Calculations on a neutral native O interstitial (O_i) in SrCoO6At in #149 (27 atoms per supercell) with TASK yield a net μ_spin per cell of 2 Bohr magnetons.

Calculations on a neutral Ge vacancy (site 5 of 6) in Ge2SSe in P3m1 (48-atom cell, from the pure elements) with MACE-MPA-0 (machine-learned potential) yield a formation energy of -0.26 eV.

With GGA-PBEsol, we obtain for a Ga-on-Al substitution (Ga_Al) (site 1 of 5) in intermetallic MgLa2Al7 in #115 (1 of 28 replaced) a substitution energy of -0.18 eV.

With OFR2, we obtain for the (100) facet of ScSeS in #4 (14.7 Å thick) (remark: doubtful: the cells may differ in a second way, such as a distortion that only some of them made, so their differences needn't come from the stated change) an EA of 3.76 eV.